HSE06 hybrid DFT gives Ca2CoPtN (P4/mmm) a formation energy per atom of -0.53 eV per atom.
DFT (PBEsol) predicts that YSc2Al2N5 (R3m) has a calculated Eg^dir of 1.203 eV.
r2SCAN meta-GGA predicts that TiW2Al6 (C222) (at 3 GPa) has a density of states within about 0.2 eV of the Fermi energy of 0.714 states/eV per atom.
In experiments on CuAlS2 (chalcopyrite, I-42d), the refractive index is 2.4. DFT (PBEsol) gives CuAlS2 (P1) a lowest photon energy hν with α ≥ 10 μm⁻¹ of 2.570 eV, a reflectance at 589 nm of 26.49 %, a refractive index at a wavelength of 589 nm of 3.110, an extinction coefficient at 589 nm of 0.173, a refractive index at a wavelength of 193 nm of 2.694 and an extinction coefficient at 193 nm of 2.087.
PET-OMat-S (machine-learned potential) gives BaMoPO6 (P-31c) a bulk elastic modulus of 111 GPa.
DFT (PBEsol) predicts that MgAg2SnS4 (P-42m) has a V/N of 23.2 Å3/atom.
WC predicts that PtNi4Al5 (P4/m) has a density of states within about 0.2 eV of the Fermi energy of 0.402 states/eV per atom.
DFT-LDA predicts that C4N5Se3 (P-1) (at the lattice parameters of C4N5S3) has a density of states within about 0.4 eV of the Fermi energy of 0.177 states/eV per atom.
In experiments on Ti3Ir (A15, Pm-3n), the Debye temperature is 238 K. HSE06 hybrid DFT gives Ti3Ir (P4/mmm) a longitudinal wave speed cL in a polycrystal of 5.610 km/s, a polycrystalline transverse sound velocity of 2.920 km/s and an elastic-constant Debye temperature TD of 391.4 K.
revTPSS gives Pd5PbSb (P4/mmm) a density of states within about 0.2 eV of the Fermi energy of 0.419 states/eV per atom.
HSE06 hybrid DFT predicts that CrV3P4 (Pm) (remark: doubtful: it includes the strain energy of another functional's geometry) has a formation energy per atom of -0.72 eV per atom.
DFT-LDA predicts that PbLi4P2 (Cmmm) has a V/N of 17.2 Å3/atom.
r2SCAN meta-GGA predicts that BiO2 (C2/c) (biaxial ε∥ = -3%, (100) plane) (remark: doubtful) has a hole effective mass (harmonic mean over directions) of 1.328 m_0.
HSE06 hybrid DFT predicts that BaPbBi2 (Cmcm) (remark: doubtful: it includes the strain energy of another functional's geometry) has a formation energy per atom of -0.49 eV per atom.
vdW-DF2 predicts that Cu4Co8Sn3Si (R-3m) (at 8 GPa) has a degree of spin polarisation around EF of -1.68 % and a largest atomic spin magnetic moment of 0.093 μ_B.
r²SCAN+D3(BJ) gives NbOBr2 (C2) (remark: doubtful) a hole effective mass (harmonic mean over directions) of 8.297 m_0.